Simulation summary

PBEsol predicts that Ga2AlInAs2Bi2 (Pm) (remark: doubtful) has a G_VRH of 24.66 GPa, a Young's modulus E in the Hill approximation of 63.64 GPa, a Poisson's ratio νH in the Hill approximation of 0.290, a longitudinal wave speed cL in a polycrystal of 3.667 km s⁻¹, a shear sound speed (polycrystalline) of 1.993 km s⁻¹ and an elastic Debye temperature θD of 217.0 K.

rev-vdW-DF2 predicts that HfZrO4 (Pmmn) has a calculated band gap of 4.20 eV.

r2SCAN gives the (111) L12 HfAl3 surface (Pm-3m) (7.0 Å film) (remark: doubtful: it includes the strain energy of another functional's geometry) a surface energy per unit area of 1.21 J m⁻².

PBEsol predicts that ScAlIn2O6 (Cm) has a conduction-band effective mass of 0.30 m_0.